{"compound": "tetragonal ZnSn4SeTe4", "space_group": "#107", "method": "DFT (LDA)", "density of states N(E) averaged over approximately EF ± 0.2 eV [states/eV per atom]": 0.168}
{"compound": "orthorhombic CuAgIn4Sn4", "space_group": "#38", "method": "DFT-r2SCAN", "remark": "doubtful: it relaxed to a cell whose proportions differ from the given one's by over 8%", "E_f [eV per atom]": 0.13}
{"compound": "monoclinic La4Te2Se2HF3", "space_group": "#8", "method": "optB86b-vdW", "remark": "doubtful: it includes the strain energy of another functional's geometry", "mixing energy relative to La2TeSeH2 and La2TeSeF2 in the P-6m2 structure [meV/atom]": 2.855}
{"compound": "rhombohedral CaMgPH", "space_group": "#166", "system": "-1% equibiaxial strain in (11-20)", "method": "MACE-MPA-0 (machine-learned potential)", "ΔE vs. the undeformed cell [meV/atom]": 1.121, "direction-averaged in-plane stress σip (positive for tension) [GPa]": -0.980}
{"compound": "tetragonal Fe3Co4Ga", "space_group": "#123", "method": "SevenNet-0 (machine-learned potential)", "V/N [Å3/atom]": 11.6}
{"compound": "tetragonal Hf3NbCN3", "space_group": "#123", "method": "PBEsol+DMFT", "largest screened d-shell local moment in the paramagnetic phase [μ_B]": 0.069, "largest equal-time local magnetic moment of any d shell [μ_B]": 1.640, "quasiparticle mass renormalization": 1.030}
{"compound": "tetragonal Zr2RuIn", "space_group": "#123", "system": "under 4 GPa", "method": "DFT-HSE06", "lowest zone-centre optic mode frequency (negative when imaginary) [cm^-1]": 72.61}
{"compound": "Mg2ZnGa5", "space_group": "Cmmm", "method": "DFT-r2SCAN", "E_f [eV per atom]": -0.03}
{"compound": "orthorhombic LaAt3", "space_group": "#63", "method": "r²SCAN+D3(BJ)", "lowest zone-centre optic mode frequency (negative when imaginary) [cm^-1]": 34.29}
{"compound": "tetragonal Al3Zn2Sn", "space_group": "#123", "method": "DFT-HSE06", "lowest zone-centre optic mode frequency (negative when imaginary) [cm^-1]": -55.79}
{"compound": "rhombohedral Cd6HgTe7", "space_group": "#160", "method": "PET-OMat-S (machine-learned potential)", "shear modulus (VRH average) [GPa]": 12.76, "modulus of elasticity (Hill average) [GPa]": 34.03, "C11 [GPa]": 54.72, "C12 [GPa]": 25.20, "C13 [GPa]": 21.74, "C33 [GPa]": 58.57}
{"compound": "tetragonal In5GaP6", "space_group": "#115", "method": "DFT-r2SCAN", "harmonic mean of the directional hole effective masses [m₀]": 0.183}